| formula | space group | system | method | remark | result |
|---|---|---|---|---|---|
| trigonal TaMoSe$_{3}$Te | #156 | -1.5% uniaxial strain along [1-100], other dimensions held | r2SCAN+rVV10 | - | density of states within about 0.2 eV of the Fermi energy 0.564 states/eV per atom |
| Nb5S4 | I4/m | - | DFT (PBEsol) | - | density of states within about 0.2 eV of the Fermi energy 0.514 states/eV per atom |
| hexagonal MoNbS$_{4}$ | #187 | - | DFT-LDA | - | density of states within about 0.2 eV of the Fermi energy 0.430 states/eV per atom |
| RhPt | R-3m | - | DFT (PBEsol) | - | density of states within about 0.2 eV of the Fermi energy 1.662 states/eV per atom; mean carrier speed at the Fermi energy 4.324 10⁵ m/s |
| rhombohedral Sb | R-3m | -1% biaxial strain in the (10-10) plane | vdW-DF-C09 | doubtful | density of states within about 0.2 eV of the Fermi energy 0.070 states/eV per atom |
| hexagonal ordered Cd$_{0.5}$Zn$_{0.5}$O | #187 | - | DFT-LDA | doubtful | density of states within about 0.2 eV of the Fermi energy 0.024 states/eV per atom |
| orthorhombic PdNiZn$_{2}$ | #47 | +1.2% shear strain between [100] and [001] | optB86b-vdW | - | density of states within about 0.2 eV of the Fermi energy 0.276 states/eV per atom; mean carrier speed at the Fermi energy 8.055 10⁵ m/s; strain-induced change in total energy 0.268 meV per atom; stress in shear 0.598 GPa |
| orthorhombic Ru$_{3}$Ni | #47 | - | rev-vdW-DF2 | - | density of states within about 0.2 eV of the Fermi energy 1.251 states/eV per atom; mean carrier speed at the Fermi energy 3.683 10⁵ m/s |